a 5-atom Nb cluster on bare monoclinic HfO2(-111), lowest heaped or upright form | r2SCAN+rVV10 | shortest Nb-Nb distance within the cluster: 2.42 Å | shortest distance to a surface O atom: 2.17 Å | net Bader charge on the cluster: 0.98 e | net Hirshfeld spin moment on the cluster: 0.9 μB | adhesion energy against the free cluster frozen in this shape (positive if bound): 7.88 eV
wurtzite GaN, technetium incorporated on the gallium sublattice, charge +1, spin 1/2, about Cs symmetry, nucleus: Tc with 4 N at 1.92 to 2.01 Å, part of the defect and with the most spin | PBEsol on HSE06 geometries (remark: transition-metal guests' couplings missed their lab check; the orbital term is left out, and may be large) | isotropic ⁹⁹Tc hyperfine coupling a: -174 MHz | axial ⁹⁹Tc hyperfine coupling b (A∥ = a + 2b): 117 MHz